Calculated properties

DFT (PBEsol) run on α-cristobalite SiO2(101) with 4.9 single silanols per nm², band of the O-H stretch of weakly hydrogen-bonded OH bonded to Si (one mode per cell) at the reacting site after the step O-SiMe3* + SiH2Cl2 → O-SiH2Cl* + SiMe3Cl (earlier: SiMe3(NMe2) binds at O-H and loses NMe2 as HNMe2), 1.6 nm² cell (remark: not checked against measurements; the product may have lower forms) finished: IR intensity per cell from the dynamic dipole normal to the surface = 110 km/mol